Relaxed structures from a DFT study of interstitial O near the interface of amorphous HfO2 on amorphous InGaZnO4

They can include metastable forms and reference structures, such as a clean host or a free molecule. Learned potentials proposed many of the starting structures, and made any amorphous part.

A periodic cell (Ga20Hf40In20O161Zn20, charge +1, net moment 1 μB), relaxed in r2SCAN:
261
Lattice="11 0 0 0 11 0 0 0 26.3517" pbc="T T T"
O 6.042 8.281 0.043
O 7.848 0.984 0.053
In 1.761 9.307 0.209
O 5.203 0.023 0.447
O 4.322 5.642 0.389
Ga 0.947 4.372 0.713
In 9.465 2.198 0.85
O 3.49 8.311 0.845
O 10.437 5.641 0.926
Zn 5.292 1.957 1.03
O 0.228 8.012 1.077
Zn 7.023 7.558 1.625
O 7.554 9.725 1.562
O 7.214 5.448 1.732
In 9.702 9.618 1.837
O 0.779 10.322 1.827
In 1.915 1.059 1.921
O 1.955 5.471 1.909
In 4.866 9.609 1.903
O 0.919 2.944 2.041
Zn 7.306 0.584 2.079
O 3.72 2.141 2.206
O 6.715 2.45 2.313
Ga 9.028 5.526 2.289
O 8.846 7.482 2.312
Ga 0.633 6.771 2.395
In 3.609 6.728 2.504
O 9.289 0.823 2.591
O 9.272 3.652 2.635
Zn 2.946 3.78 2.849
O 5.43 7.782 2.836
Zn 6.191 4.206 2.897
O 3.205 10.461 2.904
O 1.875 7.844 3.213
O 4.508 4.887 3.429
O 5.861 10.928 3.417
O 10.49 5.93 3.637
Ga 1.558 9.654 3.589
Zn 4.213 0.96 3.769
In 0.136 3.86 3.822
Zn 8.152 2.497 3.861
O 10.368 9.353 3.912
O 1.22 0.673 4.103
In 9.199 7.646 4.524
In 10.195 0.423 4.603
O 2.035 4.084 4.564
O 7.73 6.041 4.562
In 5.886 7.267 4.82
Ga 6.866 10.44 4.85
O 3.729 6.863 4.87
O 6.751 3.331 5.006
O 7.379 8.731 4.991
O 8.175 0.76 5.218
O 10.197 2.671 5.212
O 3.732 1.782 5.427
O 2.067 9.472 5.444
In 3.697 4.826 5.538
Ga 7.29 4.845 5.894
In 2.021 0.646 6.108
Zn 5.427 2.201 6.088
Ga 3.015 8.034 6.072
O 5.981 0.124 6.328
O 5.662 5.655 6.306
O 9.956 7.543 6.485
O 10.963 10.768 6.501
O 4.786 8.482 6.67
Zn 0.426 8.822 6.788
Ga 10.635 3.078 6.966
Ga 7.745 1.01 7.099
O 0.096 4.79 7.427
O 8.358 4.907 7.397
O 1.872 7.43 7.358
Ga 4.888 10.153 7.461
O 1.003 1.945 7.617
O 3.329 4.516 7.562
Ga 9.782 6.118 7.591
O 6.475 2.285 7.701
O 3.152 10.726 7.708
O 9.198 2.185 7.781
Zn 5.54 6.98 7.751
Zn 1.776 5.617 8.072
O 8.46 10.605 8.054
In 10.401 0.399 8.45
O 7.194 7.279 8.686
O 0.607 9.533 8.831
In 7.801 3.486 8.938
O 5.755 10.417 9.033
Zn 2.021 2.274 9.181
Ga 4.207 4.529 9.27
O 4.512 6.442 9.271
O 10.261 6.688 9.334
In 7.564 9.2 9.257
Ga 2.389 9.998 9.258
Zn 5.498 1.389 9.446
O 3.934 2.672 9.551
O 6.099 4.477 10.02
O 3.648 8.9 10.005
O 2.402 5.387 10.099
Ga 10.9 8.344 10.08
O 2.149 0.465 10.289
O 7.174 1.959 10.277
O 10.092 0.925 10.417
Ga 3.152 7.135 10.547
O 9.039 3.968 10.583
In 6.332 6.598 10.562
O 9.273 9.043 10.604
Ga 9.639 5.695 10.781
O 1.337 2.749 10.959
O 1.395 7.896 11.077
O 6.49 8.774 11.091
Ga 4.917 9.832 11.119
O 5.058 0.66 11.31
In 8.304 0.641 11.363
Zn 0.647 0.594 11.568
In 3.388 1.829 11.582
Ga 1.705 4.408 11.635
O 8.184 6.428 11.62
Zn 6.747 3.321 11.711
O 0.006 5.216 11.91
O 4.542 6.739 11.885
O 3.492 3.911 12.141
In 9.868 3.214 12.437
In 8.574 8.434 12.551
O 0.281 9.933 12.567
O 4.228 9.401 12.796
O 7.923 2.154 12.89
Ga 4.458 5.219 12.89
Ga 1.051 8.307 12.967
O 8.072 10.49 13.029
O 10.769 1.537 13.199
O 6.181 4.514 13.15
O 2.641 0.993 13.329
O 10.383 7.469 13.366
O 2.008 6.674 13.451
Zn 5.511 8.234 13.498
O 1.167 3.897 13.588
Zn 7.762 5.773 13.706
O 7.211 7.604 13.844
O 9.383 4.58 13.981
Zn 10.262 10.697 13.951
Hf 0.215 5.703 14.125
Zn 3.268 10.302 14.16
Hf 1.422 2.103 14.458
Hf 7.421 0.951 14.624
O 4.251 5.497 14.721
O 1.842 8.835 14.748
O 5.653 2.24 15.066
Hf 2.978 7.11 15.275
O 4.702 8.19 15.336
Hf 5.668 4.22 15.392
O 8.967 10.864 15.393
O 0.668 0.296 15.521
O 8.43 2.338 15.72
O 7.342 5.182 15.673
O 6.088 10.809 15.726
O 2.875 2.599 15.839
O 1.635 5.628 15.831
O 0.092 2.781 15.932
O 10.186 5.993 15.912
O 3.347 10.708 16.068
Hf 9.175 4.248 16.195
Hf 4.515 1.243 16.512
Hf 10.003 1.139 16.575
Hf 1.294 9.708 16.709
Hf 5.826 9.024 16.779
O 7.492 8.002 16.94
O 2.383 7.824 17.145
O 10.787 8.238 17.128
O 5.384 4.282 17.336
Hf 0.579 6.388 17.436
Hf 1.749 3.329 17.464
O 10.863 4.313 17.668
O 10.463 10.577 17.824
O 5.068 7.387 17.93
O 5.844 1.45 18.033
O 8.289 4.599 17.972
Hf 6.729 6.096 18.143
Hf 9.024 8.726 18.135
O 9.311 1.957 18.301
O 3.462 2.258 18.254
O 2.239 10.221 18.356
O 5.082 9.9 18.53
O 7.933 10.368 18.546
O 1.017 1.933 18.624
O 2.096 5.12 18.55
Hf 3.529 8.473 19.021
Hf 5.214 3.199 19.126
O 8.095 7.168 19.216
Hf 9.788 3.755 19.308
O 10.563 6.121 19.326
Hf 9.649 0.395 19.634
Hf 6.292 0.219 19.732
Hf 2.536 0.815 19.651
O 5.836 5.28 19.719
O 1.655 7.75 19.707
O 9.958 8.913 19.98
O 6.826 2.502 20.164
O 4.542 1.238 20.364
Hf 1.355 5.73 20.35
O 0.499 0.15 20.604
O 8.621 4.765 20.575
O 2.978 9.9 20.627
O 4.137 3.805 20.748
O 0.401 4 20.724
O 4.275 7.59 20.693
O 9.681 2.167 20.76
O 8.079 0.147 20.904
Hf 9.226 6.68 20.918
Hf 0.778 9.112 21.035
O 2.25 1.967 21.359
O 5.961 9.899 21.455
Hf 4.645 5.68 21.551
Hf 7.483 3.541 21.747
O 0.128 7.011 21.772
Hf 0.365 2.201 21.862
O 2.529 5.926 21.943
O 7.856 7.789 21.888
Hf 4.11 2.269 22.256
O 6.456 5.196 22.343
Hf 4.165 9.204 22.258
Hf 7.889 9.771 22.389
O 2.062 8.661 22.614
O 10.045 9.558 22.557
O 3.99 0.189 22.845
O 6.135 2.369 22.863
O 8.894 5.639 22.914
O 8.674 2.891 23.246
O 4.141 4.224 23.151
O 5.067 7.361 23.199
Hf 1.464 6.947 23.412
O 0.614 0.804 23.46
O 0.379 3.377 23.521
Hf 7.201 6.736 23.584
O 8.492 0.127 23.98
O 7.293 8.748 24.117
O 3.272 2.119 24.273
Hf 9.703 4.375 24.318
Hf 10.373 10.432 24.371
O 6.108 0.219 24.52
O 2.987 5.947 24.462
Hf 7.293 1.915 24.558
O 0.001 6.038 24.557
O 3.899 9.259 24.573
Hf 4.121 0.238 24.873
O 0.512 8.7 24.875
Hf 1.187 2.058 25.023
O 5.758 5.683 25.036
Hf 4.088 4.095 25.098
O 8.402 6.354 25.34
O 2.396 6.922 25.402
Hf 4.48 7.416 25.379
O 8.271 3.531 25.638
O 5.591 2.836 25.672
Hf 7.214 9.976 25.801
O 10.747 0.849 25.912
Hf 10.128 7.3 25.87
O 9.25 9.272 25.947
O 10.779 3.384 25.959
O 2.31 3.639 26.02
O 2.372 0.408 26.11
Zn 7.094 4.938 26.245

A periodic cell (Ga20Hf40In20O161Zn20, charge +1, net moment 1 μB), relaxed in r2SCAN:
261
Lattice="11 0 0 0 11 0 0 0 26.3517" pbc="T T T"
O 7.872 1.092 0.039
O 6.027 8.38 0.121
In 1.75 9.282 0.22
O 4.614 5.613 0.339
O 5.216 0.079 0.452
Ga 0.664 4.262 0.555
O 10.202 5.567 0.795
O 3.426 8.173 0.795
In 9.573 2.029 0.937
Zn 5.278 2.019 0.999
O 0.108 8.014 1.105
O 1.534 5.617 1.475
O 7.63 9.785 1.506
Zn 7.008 7.498 1.583
O 7.171 5.418 1.708
O 2.862 5.199 1.799
In 4.885 9.568 1.795
O 0.785 10.29 1.847
In 1.915 1.042 1.877
O 0.731 2.844 1.91
In 9.696 9.582 1.854
Zn 7.265 0.594 2.071
O 3.713 2.068 2.224
Ga 8.972 5.483 2.242
O 6.648 2.416 2.383
O 8.784 7.456 2.38
Ga 0.515 6.892 2.477
O 9.284 0.773 2.656
O 9.23 3.622 2.661
In 3.664 6.856 2.71
O 5.484 7.825 2.893
O 3.225 10.378 2.857
Zn 3.201 3.666 3.05
Zn 6.284 4.204 2.994
O 1.854 7.815 3.259
O 5.878 10.846 3.409
O 10.465 5.887 3.605
Ga 1.576 9.666 3.603
O 4.664 4.873 3.677
Zn 4.233 0.848 3.761
In 0.148 3.815 3.753
Zn 8.167 2.45 3.896
O 10.394 9.303 3.928
O 1.246 0.659 4.092
O 2.036 4.185 4.494
In 10.217 0.388 4.625
O 7.718 6.007 4.605
In 9.174 7.617 4.551
O 3.746 6.903 4.937
In 5.922 7.247 4.879
Ga 6.876 10.417 4.86
O 6.814 3.288 5.077
O 7.398 8.718 5.08
O 8.194 0.732 5.234
O 10.262 2.645 5.202
O 3.738 1.772 5.38
O 2.105 9.486 5.446
In 3.696 4.855 5.621
Ga 7.286 4.823 5.95
In 2.039 0.648 6.113
Zn 5.433 2.186 6.076
Ga 3.04 8.079 6.146
O 5.979 0.129 6.323
O 5.675 5.658 6.386
O 9.972 7.523 6.491
O 10.988 10.753 6.509
O 4.809 8.494 6.724
Zn 0.422 8.812 6.811
Ga 10.653 3.082 6.958
Ga 7.75 1.015 7.105
O 0.106 4.79 7.438
O 8.369 4.908 7.435
O 1.875 7.446 7.391
Ga 4.907 10.175 7.487
O 1.019 1.945 7.612
O 3.294 4.517 7.604
Ga 9.79 6.115 7.615
O 6.471 2.28 7.713
O 3.163 10.73 7.715
O 9.21 2.189 7.767
Zn 5.57 7.002 7.802
Zn 1.755 5.639 8.136
O 8.469 10.609 8.057
In 10.409 0.406 8.451
O 7.229 7.281 8.718
O 0.612 9.543 8.842
In 7.812 3.482 8.953
O 5.776 10.436 9.053
Zn 2.023 2.29 9.185
Ga 4.211 4.54 9.304
O 4.519 6.448 9.297
O 10.289 6.697 9.347
In 7.58 9.21 9.275
Ga 2.393 10.008 9.27
Zn 5.506 1.41 9.457
O 3.938 2.683 9.56
O 6.105 4.481 10.038
O 3.663 8.913 10.001
O 2.404 5.409 10.123
Ga 10.91 8.36 10.101
O 2.153 0.478 10.29
O 7.189 1.962 10.283
O 10.105 0.935 10.412
O 9.059 3.978 10.581
In 6.345 6.601 10.59
Ga 3.163 7.156 10.57
O 9.281 9.052 10.617
Ga 9.648 5.706 10.789
O 1.342 2.766 10.958
O 1.411 7.919 11.089
O 6.492 8.78 11.097
Ga 4.929 9.852 11.119
O 5.064 0.681 11.318
In 8.326 0.65 11.368
Zn 0.655 0.602 11.575
In 3.388 1.841 11.588
O 8.198 6.438 11.631
Zn 6.742 3.319 11.722
Ga 1.704 4.419 11.654
O 0.01 5.232 11.92
O 4.549 6.755 11.905
O 3.498 3.923 12.139
In 9.867 3.227 12.444
In 8.581 8.444 12.567
O 0.27 9.936 12.561
O 4.224 9.416 12.784
O 7.924 2.162 12.886
Ga 4.459 5.228 12.899
Ga 1.054 8.317 12.978
O 8.057 10.496 13.022
O 6.183 4.525 13.15
O 10.761 1.541 13.19
O 2.624 0.993 13.319
O 10.386 7.48 13.375
O 2.01 6.674 13.451
Zn 5.504 8.241 13.486
O 1.164 3.9 13.588
Zn 7.759 5.785 13.722
O 7.205 7.613 13.842
O 9.379 4.592 13.982
Zn 10.261 10.703 13.952
Hf 0.214 5.712 14.134
Zn 3.269 10.306 14.157
Hf 1.415 2.105 14.46
Hf 7.406 0.951 14.615
O 4.248 5.496 14.727
O 1.839 8.838 14.74
O 5.638 2.236 15.045
Hf 2.979 7.11 15.273
O 4.693 8.2 15.316
Hf 5.665 4.213 15.386
O 8.953 10.862 15.383
O 0.656 0.297 15.51
O 8.414 2.342 15.705
O 7.33 5.192 15.679
O 6.074 10.812 15.715
O 2.863 2.603 15.834
O 1.632 5.632 15.832
O 0.073 2.781 15.917
O 10.181 5.999 15.913
O 3.334 10.714 16.058
Hf 9.176 4.248 16.189
Hf 4.504 1.247 16.503
Hf 9.986 1.141 16.561
Hf 1.281 9.712 16.702
Hf 5.821 9.024 16.765
O 7.492 8.02 16.911
O 2.381 7.83 17.136
O 10.785 8.239 17.123
O 5.361 4.253 17.32
Hf 0.581 6.391 17.446
Hf 1.743 3.333 17.466
O 10.864 4.316 17.646
O 10.447 10.578 17.814
O 5.063 7.381 17.896
O 5.823 1.444 18.024
O 8.285 4.594 17.954
Hf 6.721 6.083 18.12
Hf 9.014 8.727 18.119
O 3.441 2.252 18.25
O 9.298 1.967 18.275
O 2.225 10.228 18.342
O 5.073 9.893 18.517
O 7.926 10.371 18.546
O 0.998 1.941 18.626
O 2.089 5.118 18.556
Hf 3.516 8.47 18.992
Hf 5.185 3.193 19.124
O 8.082 7.159 19.181
Hf 9.792 3.77 19.292
O 10.562 6.096 19.316
Hf 9.629 0.409 19.613
Hf 6.274 0.221 19.726
Hf 2.517 0.813 19.652
O 5.815 5.263 19.684
O 1.637 7.737 19.683
O 9.947 8.857 19.97
O 6.806 2.489 20.145
O 4.521 1.243 20.361
Hf 1.353 5.732 20.373
O 8.606 4.774 20.534
O 0.465 0.129 20.588
O 4.241 7.57 20.647
O 2.956 9.893 20.608
O 9.662 2.18 20.719
O 0.398 3.999 20.716
O 4.112 3.808 20.751
O 8.072 0.149 20.904
Hf 9.227 6.7 20.889
Hf 0.763 9.086 21.026
O 2.226 1.952 21.364
O 5.938 9.904 21.428
Hf 4.634 5.691 21.542
Hf 7.478 3.543 21.701
Hf 0.331 2.204 21.846
O 0.134 6.987 21.757
O 7.853 7.819 21.852
O 2.521 5.909 21.991
Hf 4.134 9.201 22.235
Hf 4.082 2.288 22.268
O 6.451 5.202 22.286
Hf 7.848 9.774 22.378
O 2.048 8.651 22.602
O 10.027 9.5 22.56
O 3.991 0.187 22.841
O 8.892 5.643 22.84
O 6.114 2.41 22.85
O 5.011 7.388 23.11
O 8.7 2.838 23.165
O 4.094 4.243 23.158
O 0.57 0.763 23.424
O 0.363 3.354 23.497
Hf 7.188 6.742 23.537
Hf 1.5 6.924 23.452
O 8.488 0.101 23.999
O 7.153 8.782 24.091
O 3.218 2.104 24.267
Hf 9.617 4.393 24.255
Hf 10.364 10.358 24.351
O 6.096 0.301 24.542
Hf 7.289 1.989 24.519
O 0.039 5.972 24.578
O 3.869 9.261 24.592
O 2.905 6.288 24.762
Hf 4.11 0.246 24.863
O 5.791 5.816 24.87
O 0.602 8.584 24.888
Hf 1.145 1.993 24.96
Hf 3.902 4.253 25.089
O 8.388 6.468 25.219
Hf 4.519 7.415 25.318
O 8.059 3.718 25.408
O 5.478 3.013 25.706
Hf 10.093 7.249 25.826
Hf 7.244 10.024 25.762
O 10.807 0.709 25.927
O 10.56 3.22 25.85
O 2.12 3.659 25.91
O 9.255 9.239 25.861
O 2.39 0.377 26.126
Zn 6.725 4.8 26.276

A periodic cell (Ga20Hf40In20O161Zn20, charge +2), relaxed in r2SCAN:
261
Lattice="11 0 0 0 11 0 0 0 26.3517" pbc="T T T"
O 7.844 1.044 0.064
O 6.021 8.387 0.111
In 1.74 9.35 0.233
O 4.394 5.557 0.323
O 5.173 0.102 0.436
Ga 0.933 4.385 0.724
O 3.413 8.21 0.739
In 9.515 2.223 0.875
O 10.409 5.667 0.948
Zn 5.233 2.043 1.001
O 0.181 8.046 1.095
O 7.59 9.786 1.541
O 4.478 5.211 1.627
O 7.194 5.492 1.65
Zn 6.991 7.605 1.649
In 4.847 9.612 1.815
O 0.741 10.367 1.815
In 1.883 1.1 1.908
In 9.692 9.645 1.852
O 0.766 2.906 1.98
O 1.871 5.486 1.978
Zn 7.269 0.64 2.051
O 3.659 2.173 2.194
Ga 8.982 5.536 2.302
O 8.79 7.49 2.344
O 6.641 2.479 2.352
Ga 0.522 6.775 2.405
O 9.248 0.869 2.605
O 9.213 3.679 2.642
In 3.439 6.918 2.601
Zn 6.154 4.308 2.768
O 3.181 10.437 2.837
Zn 3.067 3.861 2.927
O 5.362 7.811 2.853
O 1.724 7.89 3.262
O 5.851 10.923 3.373
Ga 1.509 9.717 3.605
Zn 4.197 0.961 3.728
O 10.419 5.934 3.669
In 0.12 3.864 3.798
Zn 8.107 2.525 3.865
O 4.686 4.433 3.904
O 10.316 9.371 3.919
O 1.207 0.661 4.098
O 7.665 5.982 4.542
In 9.147 7.642 4.547
In 10.168 0.443 4.613
O 2.008 4.093 4.554
O 3.676 6.769 4.827
In 5.84 7.203 4.828
Ga 6.832 10.403 4.822
O 7.318 8.685 4.984
O 8.16 0.68 5.225
O 10.213 2.657 5.202
O 6.915 3.169 5.258
O 3.716 1.725 5.427
O 2.079 9.468 5.436
In 3.658 4.728 5.68
Ga 7.253 4.822 5.928
Ga 2.977 7.987 6.033
In 2.011 0.629 6.119
Zn 5.42 2.151 6.074
O 5.954 0.073 6.316
O 5.643 5.654 6.376
O 9.911 7.544 6.501
O 10.962 10.755 6.497
O 4.737 8.434 6.654
Zn 0.403 8.808 6.79
Ga 10.613 3.077 6.958
Ga 7.72 0.994 7.075
O 1.834 7.399 7.323
O 0.062 4.786 7.444
O 8.323 4.919 7.438
Ga 4.857 10.112 7.446
O 0.98 1.941 7.619
Ga 9.748 6.117 7.608
O 3.253 4.485 7.666
O 3.14 10.718 7.72
O 6.406 2.195 7.776
O 9.164 2.181 7.758
Zn 5.521 6.984 7.789
Zn 1.717 5.628 8.136
O 8.439 10.611 8.069
In 10.385 0.399 8.437
O 7.189 7.274 8.704
O 0.588 9.521 8.828
In 7.783 3.46 8.934
O 5.719 10.366 9.042
Zn 2.01 2.287 9.171
Ga 4.19 4.523 9.34
O 4.507 6.432 9.321
O 10.256 6.686 9.349
In 7.573 9.19 9.261
Ga 2.361 9.999 9.259
Zn 5.505 1.381 9.435
O 3.928 2.656 9.573
O 6.091 4.466 10.047
O 3.618 8.886 9.992
O 2.378 5.412 10.14
Ga 10.888 8.346 10.091
O 2.134 0.464 10.291
O 7.165 1.944 10.302
O 10.096 0.944 10.401
O 8.987 3.972 10.608
In 6.342 6.585 10.575
Ga 3.139 7.142 10.58
O 9.266 9.057 10.615
Ga 9.621 5.692 10.789
O 1.35 2.763 10.957
Ga 4.926 9.829 11.022
O 1.382 7.912 11.095
O 6.483 8.76 11.101
O 5.044 0.658 11.262
In 8.33 0.642 11.37
Zn 0.637 0.598 11.563
In 3.372 1.837 11.574
O 8.186 6.446 11.642
Zn 6.779 3.349 11.718
Ga 1.698 4.415 11.663
O 10.981 5.205 11.921
O 4.548 6.781 11.935
O 3.515 3.932 12.113
In 9.857 3.231 12.456
In 8.589 8.451 12.57
O 0.252 9.941 12.566
O 4.271 9.486 12.752
O 7.931 2.164 12.894
Ga 4.47 5.225 12.899
Ga 1.038 8.322 12.976
O 8.07 10.501 13.035
O 10.775 1.551 13.189
O 6.203 4.544 13.16
O 2.651 1.003 13.325
O 2.005 6.679 13.448
O 10.381 7.476 13.383
Zn 5.509 8.242 13.405
O 1.187 3.913 13.587
Zn 7.771 5.809 13.737
O 7.202 7.638 13.857
O 9.378 4.596 14.003
Zn 10.264 10.718 13.961
Hf 0.215 5.713 14.137
Zn 3.274 10.307 14.145
Hf 1.427 2.112 14.454
Hf 7.427 0.966 14.624
O 4.25 5.486 14.728
O 1.856 8.85 14.722
O 5.66 2.249 15.046
O 4.711 8.202 15.244
Hf 2.989 7.108 15.256
Hf 5.69 4.226 15.38
O 8.971 10.879 15.402
O 0.673 0.312 15.515
O 8.431 2.357 15.725
O 7.345 5.227 15.713
O 6.088 10.821 15.704
O 2.88 2.604 15.826
O 1.644 5.635 15.832
O 0.092 2.797 15.917
O 10.196 6.013 15.922
O 3.359 10.706 16.05
Hf 9.196 4.259 16.204
Hf 4.52 1.251 16.49
Hf 10.01 1.157 16.577
Hf 5.831 9.024 16.719
Hf 1.305 9.723 16.692
O 7.513 8.045 16.916
O 2.403 7.844 17.117
O 10.808 8.255 17.125
O 5.38 4.272 17.312
Hf 0.603 6.404 17.444
Hf 1.77 3.352 17.453
O 10.886 4.33 17.652
O 5.071 7.384 17.845
O 10.476 10.597 17.83
O 5.853 1.45 18.006
O 8.312 4.609 17.979
Hf 6.773 6.106 18.088
Hf 9.046 8.752 18.123
O 3.473 2.262 18.233
O 9.336 1.992 18.3
O 2.254 10.239 18.332
O 2.117 5.136 18.546
O 5.113 9.893 18.492
O 1.03 1.958 18.618
O 7.968 10.402 18.558
Hf 3.546 8.482 18.966
Hf 5.229 3.206 19.091
O 8.125 7.173 19.173
Hf 9.829 3.798 19.312
O 10.597 6.102 19.328
Hf 9.656 0.435 19.629
Hf 2.542 0.833 19.627
Hf 6.312 0.228 19.707
O 5.865 5.292 19.668
O 1.672 7.753 19.672
O 9.981 8.863 19.981
O 6.838 2.493 20.136
O 4.552 1.25 20.338
Hf 1.396 5.744 20.366
O 0.495 0.155 20.598
O 8.655 4.797 20.579
O 4.286 7.594 20.624
O 2.982 9.909 20.594
O 4.141 3.829 20.692
O 0.446 4.009 20.721
O 9.678 2.209 20.765
O 8.099 0.167 20.915
Hf 9.27 6.732 20.895
Hf 0.809 9.102 21.014
O 2.264 1.972 21.342
O 5.969 9.926 21.424
Hf 4.693 5.703 21.491
Hf 7.522 3.528 21.7
O 0.181 7.017 21.758
O 7.872 7.836 21.849
Hf 0.38 2.214 21.851
O 2.572 5.939 21.977
Hf 4.129 2.294 22.206
Hf 4.17 9.235 22.203
O 6.506 5.212 22.28
Hf 7.884 9.798 22.39
O 2.084 8.676 22.599
O 10.037 9.554 22.575
O 4.003 0.224 22.819
O 6.15 2.402 22.846
O 8.967 5.709 22.896
O 4.154 4.262 23.07
O 5.07 7.41 23.097
O 8.688 2.923 23.24
Hf 1.548 6.947 23.439
O 0.618 0.818 23.451
O 0.395 3.396 23.502
Hf 7.249 6.744 23.525
O 8.5 0.134 24.009
O 7.235 8.758 24.118
O 3.273 2.175 24.241
Hf 9.722 4.411 24.305
Hf 10.393 10.431 24.358
O 6.111 0.279 24.526
O 3.919 9.297 24.531
Hf 7.292 1.983 24.555
O 0.095 6.041 24.606
O 2.982 6.307 24.739
Hf 4.118 0.289 24.842
O 5.827 5.815 24.901
O 0.609 8.656 24.884
Hf 1.173 2.085 25.008
Hf 4.013 4.166 24.989
Hf 4.555 7.494 25.234
O 8.449 6.366 25.3
O 8.27 3.577 25.613
O 5.556 2.968 25.653
Hf 7.249 10.027 25.775
O 10.745 0.871 25.898
O 10.768 3.421 25.93
Hf 10.149 7.31 25.856
O 9.277 9.278 25.9
O 2.289 3.686 25.994
O 2.368 0.426 26.078
Zn 7.076 4.987 26.146
